r2SCAN+rVV10 run on inverse spinel magnesium indium sulfide (Imma) finished: incompressibility = 77 GPa
r2SCAN run on tetragonal BaNbO6RbSn (P4/nmm) finished: net magnetization = 0.00 Bohr magnetons per atom
r2SCAN+rVV10 run on hexagonal HgSe2W (P-6m2) finished: atomic volume = 22.5 Å³/atom
Boltzmann equation in PET-MAD, on a structure that the potential relaxed and DFT didn't run on CaHf5TiTaCo7Sb8 (R3m), temperature: 300 finished: mean LTC at 300 K (phonon Boltzmann equation, machine-learned force field) = 6.19 W/(m·K), highest principal lattice thermal conductivity at 300 K from the Peierls–Boltzmann equation with a machine-learned force field = 8.00 W/(m·K), lattice thermal conductivity along the least conductive direction at 300 K (BTE, machine-learned potential) = 2.55 W/(m·K), max-to-min anisotropy ratio of the phonon thermal conductivity at 300 K from BTE calculations with a machine-learned force field = 3.14, average isotopically pure lattice thermal conductivity at 300 K (BTE, machine-learning potential) = 6.23 W/(m·K), average phonon linewidth-to-frequency ratio at 300 K from the Boltzmann transport equation with a machine-learned interatomic potential = 0.60 %
r2SCAN run on orthorhombic Fe3Pd5 (Cmmm) finished: atomic volume = 14.1 Å³/atom
r2SCAN, Reuss's bound at 300 K run on calcite LuBO3 (R-3c) finished: bulk modulus in the Reuss approximation at T = 300 K from the r2SCAN meta-GGA = 150.2 GPa
r2SCAN+U run on rhombohedral Be4CuFO4 (R-3m) finished: mass per unit volume = 3.90 g/cm3, E_hull (compound itself excluded from the hull) = 11 meV per atom
a learned potential, on a structure that the potential relaxed and DFT didn't run on orthorhombic CuSbSeTe (Pnma) finished: V_MLIP (MLIP-relaxed geometry, not DFT-relaxed) = 25.49 Å³/atom, formation energy from a machine-learning potential on its own relaxed structure without DFT relaxation = -0.179 eV per atom, ΔE_MLIP vs. competing phases (MLIP-relaxed, not DFT-relaxed) = 24 meV per atom
r2SCAN+rVV10 run on orthorhombic La5O2Zn2 (Ima2) finished: net magnetization = 0.00 Bohr magnetons per atom
r2SCAN+U run on tetragonal gadolinium cuprate (Gd2CuO4) (I4/mmm) finished: formation energy per atom = -2.95 eV per atom
r2SCAN run on (010) orthorhombic La2O2P2Si surface (Ibam) finished: surface energy per unit area = 0.82 J m-2
strained cells' levels (r2SCAN, without spin-orbit coupling) run on GaAsO4 (I41md), temperature: 300, bands: hse06, carriers: electrons, doping: 19 finished: conduction-band deformation potential = 8.5 eV
HSE06 run on triclinic disilicon tritelluride (Si2Te3) (P1) finished: computed energy band gap = 2.56 eV; vs experiment: Si2Te3 (P-31c): band gap = 2.2 eV
r2SCAN run on Cu3SeS2 (R-3m) finished: formation energy per atom = -0.27 eV per atom
r2SCAN+rVV10 run on orthorhombic Al4Ba4Ge3Si (Pmm2) (remark: the magnetic order is undecided) finished: largest local moment = 0.09 Bohr magnetons, net magnetization = 0.02 T, magnitude of the spin polarisation P at the Fermi energy = 7 %
r2SCAN run on hexagonal Ge3Hf5N (P63/mcm) finished: computed energy band gap = 0.00 eV
r2SCAN run on (001) orthorhombic Ba4Ga2H2Li2P4S2Sr surface (Imm2) (remark: may be polar) finished: surface energy per unit area = 1.73 J m-2
r2SCAN run on tetragonal Be2CoNi (P4/mmm) finished: mass per unit volume = 6.58 g/cm3, E_hull (compound itself excluded from the hull) = 6 meV per atom, cohesive energy = 4.59 eV per atom, DOS at EF = 0.42 per eV per atom
r2SCAN run on orthorhombic BeP2Si (Pna21) finished: G = 76 GPa, Young's modulus = 182 GPa
r2SCAN run on (010) monoclinic Al3Te5 surface (P21) finished: surface energy per unit area = 0.03 J m-2
r2SCAN run on rhombohedral In6MoO12 (R-3), temperature: 300 finished: κL along the highest-κ direction at 300 K (r2SCAN, BTE) = 2.38 W/(m·K), 4-phonon to total scattering rate ratio for heat-carrying modes (phonon BTE, r2SCAN, 300 K) = 12.0 %, κ-weighted median phonon MFP (r2SCAN, BTE, 300 K) = 9.9 nm, r2SCAN-BTE κl ∥ a at 300 K = 1.97 W/(m·K), component of the lattice thermal conductivity tensor along b at 300 K (DFT-r2SCAN, BTE) = 1.97 W/(m·K), lattice thermal conductivity along the c axis at 300 K (BTE, r2SCAN) = 2.38 W/(m·K)
r2SCAN run on (10-10) hexagonal Co6MgSi6 surface (P6/mmm), no spin finished: surface energy per unit area = 2.01 J m-2
Boltzmann equation in PET-MAD, on a structure that the potential relaxed and DFT didn't run on Rb2HgGeTe2Se2 (C2/c), temperature: 300 finished: average phonon linewidth-to-frequency ratio at 300 K from the Boltzmann transport equation with a machine-learned interatomic potential = 14.80 %
r2SCAN run on orthorhombic IrLa3O7 (Cmcm) finished: largest local moment = 0.82 Bohr magnetons, net magnetization = 0.00 T, energy of the lowest non-ferromagnetic order relative to the ferromagnetic state = -20 meV per magnetic atom
r2SCAN+rVV10 run on Ge5Te6 (R-3m) finished: formation energy per atom = -0.04 eV per atom
HSE06 with independent particles run on monoclinic zinc aluminum telluride (ZnAl2Te4) (Pc) finished: electronic dielectric constant ε∞ (HSE06, IPA) = 6.87, absorption coefficient α at λ = 193 nm from the HSE06 band structure = 153.84 per μm
r2SCAN run on TiIrSbO6 (P42nm), (110) surface finished: E_vac − EF = 6.09 eV
strained cells' stresses (r2SCAN) run on tetragonal CdSiTe4Tl2 (I-42m), temperature: 600, bands: hse06, carriers: electrons, doping: 19 finished: P-wave modulus (AMSET input) = 39 GPa
r2SCAN run on orthorhombic LaMg2N4Nb (Pnma) finished: lattice thermal conductivity along the most conductive direction at 300 K (r2SCAN) = 7.19 W/(m·K)
HSE06 run on monoclinic IrS6ScY2 (P21/c) finished: computed Eg^dir = 1.97 eV, computed energy gap including spin-orbit interaction = 1.80 eV
HSE06 run on rhombohedral Ga6O (R-3m), no spin finished: computed Eg^dir = 0.14 eV, mass per unit volume = 4.97 g/cm3
r2SCAN run on tetragonal Si25Sn4 (I-4), no spin finished: formation energy per atom = 0.11 eV per atom